{"compound": "MgSnF6", "space_group": "P312", "method": "WC", "remark": "doubtful", "hole mass (harmonic mean over directions) [m_e]": 4.034}
{"compound": "bixbyite indium oxide", "space_group": "Ia-3", "system": "(111)-plane biaxial strain: -1.5%", "method": "PBEsol", "theoretical band gap [eV]": 1.13, "expt.": "unstrained In2O3 (cubic, Ia-3): band gap = 2.8 eV"}
{"compound": "NiAg7", "space_group": "I4/mmm", "method": "MACE-MPA-0 (machine-learned potential)", "remark": "without LO-TO splitting", "highest zone-center phonon frequency [cm-1]": 161}
{"compound": "LiIn2S3I", "space_group": "Cm", "method": "PBEsol", "volume [Å³/atom]": 26.6}
{"compound": "Y3NbO7", "space_group": "Pnma", "method": "r2SCAN", "remark": "doubtful", "mean electron effective mass [m_e]": 2.03}
{"compound": "RbMg3CdP3", "space_group": "Pmm2", "method": "PET-OMat-S (machine-learned potential)", "shear modulus (Hill average) [GPa]": 15.96, "Young's modulus (Hill average) [GPa]": 40.53, "Poisson's ratio (Hill average)": 0.270, "longitudinal speed of sound in a polycrystal [km/s]": 4.087, "transverse speed of sound in a polycrystal [km/s]": 2.295, "elastic Debye temperature [K]": 260.3}
{"compound": "Zn3STe2", "space_group": "P3m1", "method": "GAM", "elastic constant C13 [GPa]": 20.12, "elastic constant C33 [GPa]": 86.15, "elastic constant C44 [GPa]": 19.44, "Poisson's ratio (Hill average)": 0.277, "longitudinal speed of sound in a polycrystal [km/s]": 3.764, "transverse speed of sound in a polycrystal [km/s]": 2.090}
{"compound": "Mn5Ga2Ge", "space_group": "I-4m2", "system": "(001)-plane biaxial strain: -2%", "method": "MACE-MPA-0 (machine-learned potential)", "remark": "not the ground state", "volume [Å³/atom]": 12.9}
{"compound": "Hf2GaN", "space_group": "R3m", "method": "MACE-MPA-0 (machine-learned potential)", "shear modulus (Hill average) [GPa]": 76.65, "Young's modulus (Hill average) [GPa]": 194.6, "elastic constant C11 [GPa]": 229.4, "elastic constant C12 [GPa]": 81.14, "elastic constant C13 [GPa]": 101.2, "elastic constant C33 [GPa]": 243.6}
{"compound": "ordered LaAl0.5In0.5O3", "space_group": "R-3", "method": "SevenNet-0 (machine-learned potential)", "lowest optical phonon at the zone centre (negative if imaginary) [cm⁻¹]": 58.43}
{"compound": "MnP-type molybdenum monoarsenide", "system": "+1.5% strain along [010], no Poisson relaxation", "method": "PBEsol", "density of states within about 0.2 eV of the Fermi level [states/eV per atom]": 0.582, "energy relative to the unstrained cell [meV/atom]": 2.819, "uniaxial stress, positive in tension [GPa]": 3.617}
{"compound": "NiAu3In", "space_group": "I4mm", "system": "P = 20 GPa", "method": "vdW-DF3-opt1", "density of states within about 0.2 eV of the Fermi level [states/eV per atom]": 0.447}